crystal & space group & functional & remark & result \\
\hline
orthorhombic GaIn$_{2}$YN$_{4}$ & #25 & r²SCAN+rVV10 & doubtful & hole mass (harmonic mean over directions) 1.451 m_e \\
tetragonal FeCs$_{2}$GeTe$_{4}$ & #121 & r2SCAN & - & hole mass (harmonic mean over directions) 1.651 m_e; largest spin moment on one atom 3.534 μB \\
tetragonal YSi$_{2}$NbO$_{8}$ & #119 & r2SCAN & - & hole mass (harmonic mean over directions) 2.495 m_e \\
orthorhombic Sn$_{2}$MgCaO$_{6}$ & #44 & PBEsol & doubtful & hole mass (harmonic mean over directions) 1.783 m_e \\
cristobalite-like GeSe$_{2}$ & #122 & r2SCAN & - & hole mass (harmonic mean over directions) 0.503 m_e \\
triclinic Ta$_{2}$Ag$_{4}$AsPO$_{12}$ & #1 & r2SCAN & - & hole mass (harmonic mean over directions) 2.750 m_e; highest zone-centre vibration of the computed cell 1059 cm⁻¹; energy of mixing from Ag2TaAsO6 and Ag2TaPO6 in the P-1 structure 2.912 meV/atom \\
monoclinic ordered LiIn$_{0.5}$Al$_{0.5}$SeS & #5 & EV93 & - & hole mass (harmonic mean over directions) 0.720 m_e \\
NaLi2VS2Se2 & Cmm2 & r²SCAN+D3(BJ)-ATM & doubtful & hole mass (harmonic mean over directions) 2.662 m_e \\